Simulation summary

LAK on r2SCAN geometries gives an O atom (of a hydroxyl; neighbours Ga at 1.93 Å (which has 4 O), Zn at 2.09 Å (4 O); H at 0.971 Å; 0.97 Å from the defect) at interstitial H (charge +1; as a hydroxyl; nearest metals Ga at 2.5 Å, Zn at 2.6 Å, In at 3.0 Å, Zn at 3.0 Å and Zn at 3.1 Å) in amorphous indium gallium zinc oxide with an atomic ratio of In:Ga:Zn = 1:3:6 (remark: such values missed their lab check; a learned potential made the glass) an electric quadrupole coupling constant C_Q of the O-17 nucleus of -6.45 MHz and an asymmetry ηQ of the quadrupole coupling tensor of 0.55.
LAK on r2SCAN geometries predicts that an O atom (bonded to 1 In and 2 Ga; to 2 In and 2 Ga without the defect; 2.46 Å from the defect) at an O vacancy holding one H (charge +1; as H on metal; the missing O was bonded to 1 In and 2 Ga; nearest metals Ga at 1.9 Å, In at 2.3 Å, Ga at 2.8 Å, In at 3.5 Å and In at 3.6 Å) in amorphous In-Ga mixed oxide with a molar In-to-Ga ratio of 1:1 (remark: such values missed their lab check; a learned potential made the glass) has an electric quadrupole coupling constant C_Q of the O-17 nucleus of 5.02 MHz.
r2SCAN with semicore states predicts that an O atom (bonded to 3 Ga at 1.83 to 1.87 Å) in amorphous Ga-Zn oxide (Ga:Zn = 2:1) (defect-free, quenched sample 5) (remark: such values missed their lab check; a learned potential made the glass) has an electric quadrupole coupling constant C_Q of the O-17 nucleus of 4.42 MHz.
r2SCAN meta-GGA predicts that an O atom (bonded to 4 Zn; 3.08 Å from the defect) at an O vacancy (charge 0; the missing O was bonded to 4 Zn; nearest metals Zn at 1.5 Å, Zn at 1.7 Å, Zn at 2.4 Å, Zn at 2.9 Å and Zn at 3.0 Å) in amorphous Ga-Zn mixed oxide with a molar Ga-to-Zn ratio of 1:5 (remark: such values missed their lab check; a learned potential made the glass; includes a lasting rearrangement of the glass) has an electric quadrupole coupling constant C_Q of the O-17 nucleus of -2.12 MHz and an asymmetry ηQ of the quadrupole coupling tensor of 0.73.
r2SCAN with semicore states gives an O atom (bonded to 1 In and 2 Ga at 1.81 to 2.06 Å) in amorphous In-Ga mixed oxide with a molar In-to-Ga ratio of 1:2 (melt-quench model no. 7, without defects) (remark: such values missed their lab check; a learned potential made the glass) an electric quadrupole coupling constant C_Q of the O-17 nucleus of 5.39 MHz.
LAK on r2SCAN geometries gives an O atom (bonded to 3 Ga at 1.84 to 1.95 Å) in amorphous Ga-Zn mixed oxide with a molar Ga-to-Zn ratio of 5:1 (melt-quench model no. 3, without defects) (remark: such values missed their lab check; a learned potential made the glass) an electric quadrupole coupling constant C_Q of the O-17 nucleus of 5.74 MHz.
r2SCAN meta-GGA predicts that an O atom (bonded to 3 Ga; 3.18 Å from the defect) at interstitial H (charge -1; as H on metal; nearest metals Ga at 1.5 Å, In at 2.5 Å, Ga at 2.8 Å, Ga at 2.9 Å and Ga at 3.2 Å) in amorphous In-Ga mixed oxide with a molar In-to-Ga ratio of 1:5 (remark: such values missed their lab check; a learned potential made the glass; usually not the lowest form at this charge) has an electric quadrupole coupling constant C_Q of the O-17 nucleus of 5.28 MHz and an asymmetry ηQ of the quadrupole coupling tensor of 0.39.
HSE06 on r2SCAN geometries predicts that an O atom (bonded to 1 In and 3 Ga; 3.20 Å from the defect) at interstitial H (charge -1; as a hydroxyl; nearest metals Ga at 2.4 Å, Ga at 2.7 Å, In at 2.8 Å, In at 3.0 Å and Ga at 3.1 Å) in amorphous indium gallium zinc oxide with an atomic ratio of In:Ga:Zn = 1:4:1 (remark: such values missed their lab check; a learned potential made the glass; metals trap two of the electrons, and in HSE06 such forms are almost never as stable as charge +1) has an electric quadrupole coupling constant C_Q of the O-17 nucleus of 2.73 MHz.
r2SCAN with semicore states predicts that an O atom (bonded to 4 In at 2.18 to 2.26 Å) in amorphous In-Zn mixed oxide with a molar In-to-Zn ratio of 2:1 (melt-quench model no. 4, without defects) (remark: such values missed their lab check; a learned potential made the glass) has an electric quadrupole coupling constant C_Q of the O-17 nucleus of 1.97 MHz.
LAK on r2SCAN geometries predicts that an O atom (bonded to 2 In and 1 Zn; 3.10 Å from the defect) at an O vacancy (charge 0; the missing O was bonded to 3 In and 1 Zn; nearest metals In at 1.9 Å, In at 2.2 Å, Zn at 2.5 Å, In at 2.6 Å and Ga at 3.2 Å) in amorphous indium gallium zinc oxide with an atomic ratio of In:Ga:Zn = 4:1:1 (remark: such values missed their lab check; a learned potential made the glass) has an electric quadrupole coupling constant C_Q of the O-17 nucleus of 4.91 MHz.
HSE06 on r2SCAN geometries gives an O atom (bonded to 2 Ga and 1 Zn; 3.00 Å from the defect) at an O vacancy (charge 0; the missing O was bonded to 2 Ga and 1 Zn; nearest metals Ga at 1.6 Å, Zn at 1.7 Å, Ga at 2.8 Å, Zn at 3.0 Å and Ga at 3.2 Å) in amorphous Ga-Zn mixed oxide with a molar Ga-to-Zn ratio of 1:1 (remark: such values missed their lab check; a learned potential made the glass) an electric quadrupole coupling constant C_Q of the O-17 nucleus of 5.22 MHz.
r2SCAN with semicore states predicts that an O atom (bonded to 3 Ga at 1.84 to 2.14 Å) in Ga2O3 (amorphous) (melt-quench model no. 8, without defects) (remark: such values missed their lab check; a learned potential made the glass) has an electric quadrupole coupling constant C_Q of the O-17 nucleus of 4.79 MHz.